Task: estimate the r2SCAN result for Pb7S5Se2 (R-3m, rhombohedral) (pressurized to 2 GPa).
Answer: cell parameter a 4.219 Å, c 72.33 Å, density 7.903 g/cc, average nearest-neighbor distance ⟨d_NN⟩ 2.977 Å, minimum distance from S to its nearest neighbors 2.959 Å and longest S–X distance (X = first-shell neighbor) 2.964 Å

Task: estimate the PBEsol result for Ta2FeIr2NiZn2 (P-4m2, tetragonal).
Answer: cell parameter a 4.012 Å, c 6.836 Å, density 14.96 g/cc and average nearest-neighbor distance ⟨d_NN⟩ 2.618 Å

Q: What does HSE06+D3 give for H6SeSBr2 (R3m) (-0.5% biaxial strain in the (0001) plane)?
A: The cell parameter a is 5.526 Å, the c is 18.73 Å, the density is 2.785 g/cc, the average nearest-neighbor distance ⟨d_NN⟩ is 1.607 Å, the minimum distance from Br to its nearest neighbors is 2.226 Å and the longest Br–X distance (X = first-shell neighbor) is 2.265 Å.

Q: What does PBEsol give for powellite (CaMoO4) (under biaxial strain of -1% in the (001) plane)?
A: The cell parameter a is 5.158 Å, the c is 11.40 Å, the density is 4.381 g/cc, the average nearest-neighbor distance ⟨d_NN⟩ is 1.886 Å, the minimum distance from O to its nearest neighbors is 1.778 Å and the longest O–X distance (X = first-shell neighbor) is 1.778 Å.
Experiment gives unstrained CaMoO4 (powellite, I41/a) a density of 4.26 g/cm³. Experiment gives unstrained CaMoO4 (scheelite, I41/a) a = 5.226, c = 11.43 Å (298 K, X-ray diffraction).

Task: estimate the r²SCAN+rVV10 result for CS2 (P42/mnm) (at 2 GPa).
Answer: cell parameter a 4.871 Å, c 5.568 Å, density 1.914 g/cc, average nearest-neighbor distance ⟨d_NN⟩ 1.549 Å, minimum distance from C to its nearest neighbors 1.549 Å and longest C–X distance (X = first-shell neighbor) 1.549 Å
Experiment gives CS2 (Cmce) at ambient pressure a density of 1.554 g/cm³.

Task: estimate the r2SCAN result for Ge2HgS2Te (P-3m1) (at 1.5 GPa).
Answer: cell parameter a 3.979 Å, c 9.553 Å, density 6.815 g/cc, average nearest-neighbor distance ⟨d_NN⟩ 2.743 Å, minimum distance from S to its nearest neighbors 2.688 Å and longest S–X distance (X = first-shell neighbor) 2.792 Å

Q: What does HSE06 give for Ca3N2 (P63/mmc, hexagonal)?
A: The cell parameter a is 3.985 Å, the c is 13.85 Å, the density is 2.584 g/cc and the average nearest-neighbor distance ⟨d_NN⟩ is 2.377 Å.
Measurements on Ca3N2 (hexagonal) find a density of 2.62 g/cm³.

Task: estimate the r2SCAN result for TiCoSi (P-62m).
Answer: cell parameter a 5.974 Å, c 3.704 Å, density 5.869 g/cc, average nearest-neighbor distance ⟨d_NN⟩ 2.399 Å, minimum distance from Co to its nearest neighbors 2.312 Å and longest Co–X distance (X = first-shell neighbor) 2.922 Å